r2SCAN run on S on Si's site with added H near the interface of SiO2 on Si0.75Ge0.25(001) strained to Si, 3.9 Å into the Si0.75Ge0.25 from interface 1 (remark: one site in one model; not checked against measurements) finished: passivation reaction energy (negative if exothermic) exchanging atoms with H2 molecules (Fermi level at mid-gap of Si0.75Ge0.25) = -0.40 eV
HISS run on near-interface O dangling-bond defect (O bonded to two Hf) with additional H in a-HfO2/monolayer MoS2, 1.2 Å deep in a-HfO2, measured from interface 1 (remark: one site in one model; a lower structure may be missing; not checked against measurements) finished: passivation reaction energy (negative if exothermic) exchanging atoms with H2 molecules (Fermi level at mid-gap of monolayer MoS2) = -2.38 eV
HSE06 run on Si-site Pt complexed with H in the vicinity of the Si(001)–Si3N4 interface, 3.9 Å from interface 1 on the Si side (remark: one site in one model; not checked against measurements) finished: passivation reaction energy (negative if exothermic) exchanging atoms with H2 molecules (Fermi level at mid-gap of Si) = 0.19 eV
r2SCAN run on Si vacancy with added 3 H near the interface of nitrided SiO2 on 4H-SiC(11-20), distance 2.2 Å from interface 1 into 4H-SiC (remark: one site in one model; the defect moves or rebonds away from this site; includes a wider rearrangement of the stack; not checked against measurements) finished: passivation reaction energy (negative if exothermic) exchanging atoms with H2 molecules (Fermi level at mid-gap of 4H-SiC) = -5.01 eV
HSE06 run on B on Si's site with added H near the interface of HfO2/SiO2 on Si0.75Ge0.25(001) strained to Si, 7.3 Å into the Si0.75Ge0.25 from interface 1, the upper (001) face of Si0.75Ge0.25 against SiO2 (remark: one site in one model; not checked against measurements) finished: passivation reaction energy (negative if exothermic) exchanging atoms with H2 molecules (Fermi level at mid-gap of Si0.75Ge0.25) = 0.67 eV
HISS run on Ge_3≡Ge• + H near the SiO2/Ge(001) interface, 1.0 Å from interface 2 on the Ge side (remark: one site in one model; a lower structure may be missing; not checked against measurements) finished: passivation reaction energy (negative if exothermic) exchanging atoms with H2 molecules (Fermi level at mid-gap of Ge) = -0.67 eV
HISS run on C on N's site with added H near the interface of pseudomorphic Al0.25Ga0.75N on GaN(0001), 3.6 Å into the Al0.25Ga0.75N from interface 1, the Ga face, (0001), of GaN against Al0.25Ga0.75N (remark: one site in one model; not checked against measurements) finished: passivation reaction energy (negative if exothermic) exchanging atoms with H2 molecules (Fermi level at mid-gap of GaN) = -0.48 eV
HISS run on C_O with added H near the a-Al2O3/a-InGaZnO4 interface, 3.5 Å deep in a-InGaZnO4, measured from interface 2 (remark: one site in one model; includes a wider rearrangement of the stack; an unsure charge correction; the passivant doesn't stay bonded at the defect; not checked against measurements) finished: passivation reaction energy (negative if exothermic) exchanging atoms with H2 molecules (Fermi level at mid-gap of amorphous InGaZnO4) = -1.48 eV
r2SCAN run on complex of one oxygen vacancy and 2 hydrogen atoms near the interface of SiO2 on the polar surfaces of GaN, interface 1 between GaN (Ga face, (0001)) and amorphous SiO2, 2.5 Å into the SiO2 (remark: one site in one model; the defect moves or rebonds away from this site; not checked against measurements) finished: passivation reaction energy (negative if exothermic) exchanging atoms with H2 molecules (Fermi level at mid-gap of GaN) = -0.94 eV
r2SCAN run on O vacancy with added H near the interface of SiO2 on relaxed Si0.25Ge0.75(001), 0.0 Å deep in a-SiO2, measured from interface 1 (remark: one site in one model; not checked against measurements) finished: passivation reaction energy (negative if exothermic) exchanging atoms with H2 molecules (Fermi level at mid-gap of Si0.25Ge0.75) = 0.80 eV
HISS run on near-interfacial V_O defect containing 2 added H atoms, a-ZrO2 on a-SiO2, 1.2 Å deep in a-ZrO2, measured from interface 1 (remark: one site in one model; the defect moves or rebonds away from this site; a lower structure may be missing; the passivant doesn't stay bonded at the defect; a nearby site is lower; a lower state of another sort isn't counted; not checked against measurements) finished: passivation reaction energy (negative if exothermic) exchanging atoms with H2 molecules (Fermi level at mid-gap of amorphous ZrO2) = -0.72 eV
HISS run on B_Si–H complex near the SiO2/Si(001) interface (model 3), 3.5 Å from interface 1 on the Si side (remark: one site in one model; not checked against measurements) finished: passivation reaction energy (negative if exothermic) exchanging atoms with H2 molecules (Fermi level at mid-gap of Si) = -0.07 eV
HSE06+D3(BJ) run on V_S–H complex near the a-SiO2/1L-MoS2 interface, 1.5 Å from interface 1 in monolayer MoS2 (remark: one site in one model; not checked against measurements) finished: passivation reaction energy (negative if exothermic) exchanging atoms with H2 molecules (Fermi level at mid-gap of monolayer MoS2) = -0.54 eV